Q: What does HSE give for a Pt-for-Si substitution (Pt<sub>Si</sub>) in 4H-silicon carbide in P6<sub>3</sub>mc (4H polytype, charge -2, spin 1, on the hexagonal site of Si, about C3v symmetry, nucleus: C with 3 Si at 1.82 to 1.83 Å and 1 Pt at 2.09 Å, 2.09 Å from the atom with the most spin, mean of 3 alike) (remark: the ground state is unsure)?
A: The ¹³C Fermi contact term a is 12.4 MHz, the dipolar ¹³C hyperfine coupling constant T (A∥ = a<sub>iso</sub> + 2T) is 8.03 MHz, the spin density integrated over the atom's Voronoi cell is 0.205 electrons, the site-projected net spin of s character (PAW sphere) is 0.007 electrons and the spin-up minus spin-down p occupation in the atom's PAW sphere is 0.100 electrons.

Task: estimate the PBEsol on HSE06 geometries result for a substitutional Os atom (Os<sub>C</sub>) in diamond (carbon) (charge -1, spin 1/2, about C3v symmetry, nucleus: C with 4 C at 1.54 to 1.56 Å, 3.08 Å from the atom with the most spin, mean of 3 alike).
Answer: ¹³C Fermi contact term a 14.0 MHz, dipolar ¹³C hyperfine coupling constant T (A∥ = a<sub>iso</sub> + 2T) 0.41 MHz and spin density integrated over the atom's Voronoi cell 0.005 electrons